- HfSnS2Se2 [C2]: HSEsol calculated smallest direct gap 1.961 eV